Calculated properties

A (11-20)-oriented surface of rhombohedral FePd (iron palladium) (R-3m, no. 166) (film 6.8 angstroms in thickness) was studied in PBE, where its ⟨d_NN⟩ equals 2.572 Å, its extent of the slab's atomic coordinates along the surface normal equals 5.431 Å and its minimum atomic pair distance r_min equals 2.460 Å.
Within PBEsol, cubic NaAgO(1 1 0) (F-43m, no. 216) (film 7.9 angstroms in thickness) is found to have a ⟨d_NN⟩ of 2.198 Å, an extent of the slab's atomic coordinates along the surface normal of 6.637 Å and a minimum atomic pair distance r_min of 2.095 Å.
A 2D form of orthorhombic ordered Sn0.5Ge0.5S0.5Se0.5 (Pmc21, no. 26) (layer count 3) was studied in rev-vdW-DF2, where its ⟨d_NN⟩ equals 2.566 Å, its z_max − z_min of the atomic positions equals 13.78 Å and its avg. interlayer spacing equals 5.468 Å.
Within r²SCAN+D3(BJ), a 2D form of tetragonal CuSe (copper(II) selenide) (P4/nmm, no. 129) (layer count 2) is found to have a ⟨d_NN⟩ of 2.411 Å, a z_max − z_min of the atomic positions of 8.540 Å and an avg. interlayer spacing of 5.442 Å.
Within PBEsol, a (0001) film of Y (about 11 Å thick, with La for the outermost Y) is found to have a ⟨d_NN⟩ of 3.504 Å, a z_max − z_min of the atomic positions of 8.475 Å and a distance from a substituted site to the nearest host atom in the film of 3.504 Å.
Within PBE, monoclinic ordered NiGe0.5Si0.5(0 0 1) (P21/m, no. 11) (film 17.3 angstroms in thickness) is found to have a ⟨d_NN⟩ of 2.313 Å, an extent of the slab's atomic coordinates along the surface normal of 16.21 Å and a minimum atomic pair distance r_min of 2.269 Å.
A (0 1 0)-oriented surface of orthorhombic TlVO3 (thallium metavanadate) (Pbcm, no. 57) (film 5.5 angstroms in thickness) was studied in PBEsol, where its ⟨d_NN⟩ equals 1.851 Å, its extent of the slab's atomic coordinates along the surface normal equals 4.836 Å and its minimum atomic pair distance r_min equals 1.606 Å.
A 2D form of rhombohedral GeGaSbTe4 (R3m, no. 160) (layer count 2) was studied in rev-vdW-DF2, where its ⟨d_NN⟩ equals 2.890 Å, its z_max − z_min of the atomic positions equals 24.26 Å and its avg. interlayer spacing equals 13.54 Å.
Within PBEsol, a (1 0 0)-oriented surface of orthorhombic Te (tellurium) (Cmmm, no. 65) (film 6.8 angstroms in thickness) is found to have a ⟨d_NN⟩ of 3.036 Å, an extent of the slab's atomic coordinates along the surface normal of 4.122 Å and a minimum atomic pair distance r_min of 3.036 Å.
Within PBEsol, tetragonal CsTlClI(1 1 0) (P4mm, no. 99) (film 17.1 angstroms in thickness) is found to have a ⟨d_NN⟩ of 3.134 Å, an extent of the slab's atomic coordinates along the surface normal of 13.69 Å and a minimum atomic pair distance r_min of 2.838 Å.
A (0 1 0)-oriented surface of orthorhombic SrMgF4 (strontium magnesium fluoride) (Cmc21, no. 36) (film 22.1 angstroms in thickness) was studied in PBE, where its ⟨d_NN⟩ equals 2.072 Å, its extent of the slab's atomic coordinates along the surface normal equals 20.59 Å and its minimum atomic pair distance r_min equals 1.953 Å.
monoclinic Co2Cu(0 0 1) (P2/m, no. 10) (film 12.3 angstroms in thickness) was studied in PBE, where its ⟨d_NN⟩ equals 2.437 Å, its extent of the slab's atomic coordinates along the surface normal equals 10.37 Å and its minimum atomic pair distance r_min equals 2.377 Å.
Within r²SCAN, monoclinic ordered Mg0.8Zn0.2O(1 0 0) (C2/m, no. 12) (film 4.3 angstroms in thickness) is found to have a ⟨d_NN⟩ of 1.856 Å, an extent of the slab's atomic coordinates along the surface normal of 3.316 Å and a minimum atomic pair distance r_min of 1.803 Å.
A 2D form of monoclinic MoReS4 (Pm, no. 6) (layer count 2) was studied in PBE+D3(BJ), where its ⟨d_NN⟩ equals 2.388 Å, its z_max − z_min of the atomic positions equals 9.319 Å and its avg. interlayer spacing equals 6.030 Å.
Within PBE+D3(BJ), a 2D form of rhombohedral BiAsSe2Te (R3m, no. 160) (1 layer thick) is found to have a ⟨d_NN⟩ of 2.799 Å, a z_max − z_min of the atomic positions of 7.069 Å and an a-axis length of 4.013 Å.
Within PBE, the (001) surface of MnP-type ZrTe (Pnma) (10.5 Å film) is found to have a ⟨d_NN⟩ of 2.881 Å, an extent of the slab's atomic coordinates along the surface normal of 9.926 Å and a minimum atomic pair distance r_min of 2.837 Å.
orthorhombic PtNiGe2(1 0 0) (Pmn21, no. 31) (film 3.6 angstroms in thickness) was studied in PBEsol, where its ⟨d_NN⟩ equals 2.461 Å, its extent of the slab's atomic coordinates along the surface normal equals 2.785 Å and its minimum atomic pair distance r_min equals 2.461 Å.
A 2D form of CdI2-type hafnium disulfide (layer count 5) was studied in PBE+D3(BJ), where its ⟨d_NN⟩ equals 2.537 Å, its z_max − z_min of the atomic positions equals 25.93 Å and its avg. interlayer spacing equals 5.754 Å.
Within PBE+D3(BJ), a 2D form of monoclinic SbGaSe2Te (Cm, no. 8) (layer count 2) is found to have a ⟨d_NN⟩ of 2.711 Å, a z_max − z_min of the atomic positions of 15.94 Å and an avg. interlayer spacing of 9.356 Å.
Within PBEsol, B1 indium nitride(1 1 0) (film 6.6 angstroms in thickness) is found to have a ⟨d_NN⟩ of 2.214 Å, an extent of the slab's atomic coordinates along the surface normal of 4.828 Å and a minimum atomic pair distance r_min of 2.184 Å.
Within PBEsol, trigonal CsRbSnF6(11-20) (P3m1, no. 156) (film 9.3 angstroms in thickness) is found to have a ⟨d_NN⟩ of 2.179 Å, an extent of the slab's atomic coordinates along the surface normal of 8.939 Å and a minimum atomic pair distance r_min of 1.948 Å.
Within PBE, the (010) surface of ZrTa3C4 (P21/m) (4.8 Å film) is found to have a ⟨d_NN⟩ of 2.179 Å, an extent of the slab's atomic coordinates along the surface normal of 3.267 Å and a minimum atomic pair distance r_min of 2.113 Å.
Within r²SCAN, a (0 1 0)-oriented surface of orthorhombic Au2O3 (gold(III) oxide) (Fdd2, no. 43) (film 9.6 angstroms in thickness) is found to have a ⟨d_NN⟩ of 1.976 Å, an extent of the slab's atomic coordinates along the surface normal of 8.442 Å and a minimum atomic pair distance r_min of 1.948 Å.
Within PBE+D3(BJ), a sheet of bismuthinite (Bi2S3) (Pnma) (1 layer) is found to have a ⟨d_NN⟩ of 2.656 Å, a z_max − z_min of the atomic positions of 6.343 Å, an a-axis length of 4.014 Å and a unit-cell edge length b of 8.962 Å.
rhombohedral BaHfO2(11-20) (R3m, no. 160) (film 7.4 angstroms in thickness) was studied in PBE, where its ⟨d_NN⟩ equals 2.123 Å, its extent of the slab's atomic coordinates along the surface normal equals 6.568 Å and its minimum atomic pair distance r_min equals 1.913 Å.
orthorhombic IrNiSi2(1 1 0) (Pmm2, no. 25) (film 8.9 angstroms in thickness) was studied in PBEsol, where its ⟨d_NN⟩ equals 2.327 Å, its extent of the slab's atomic coordinates along the surface normal equals 6.999 Å and its minimum atomic pair distance r_min equals 2.281 Å.
Within r²SCAN, a (1 1 1)-oriented surface of cubic Rh (rhodium) (Fm-3m, no. 225) (film 8.8 angstroms in thickness) is found to have a ⟨d_NN⟩ of 2.661 Å, an extent of the slab's atomic coordinates along the surface normal of 6.485 Å and a minimum atomic pair distance r_min of 2.657 Å.
Within LDA, rhombohedral MgAg(10-10) (R-3m, no. 166) (film 3.4 angstroms in thickness) is found to have a ⟨d_NN⟩ of 2.733 Å, an extent of the slab's atomic coordinates along the surface normal of 2.512 Å and a minimum atomic pair distance r_min of 2.710 Å.
hexagonal NaNbSeS(11-20) (P-6m2, no. 187) (film 8.5 angstroms in thickness) was studied in LDA, where its ⟨d_NN⟩ equals 2.518 Å, its extent of the slab's atomic coordinates along the surface normal equals 7.489 Å and its minimum atomic pair distance r_min equals 2.355 Å.
trigonal NiCuAl3(11-20) (P3m1, no. 156) (film 4.1 angstroms in thickness) was studied in PBE, where its ⟨d_NN⟩ equals 2.450 Å, its extent of the slab's atomic coordinates along the surface normal equals 2.204 Å and its minimum atomic pair distance r_min equals 2.435 Å.
Within PBEsol, a (11-20) slab of HfSiC2 (around 10 Å in thickness, indices relative to the ordered structure's axes, outermost Hf exchanged for Ta) is found to have a ⟨d_NN⟩ of 1.926 Å, a z_max − z_min of the atomic positions of 8.346 Å and a distance from a substituted site to the nearest host atom in the film of 1.990 Å.
WC-type niobium nitride(11-20) (P-6m2, no. 187) (film 8.8 angstroms in thickness) was studied in PBEsol, where its ⟨d_NN⟩ equals 2.142 Å, its extent of the slab's atomic coordinates along the surface normal equals 7.152 Å and its minimum atomic pair distance r_min equals 2.043 Å.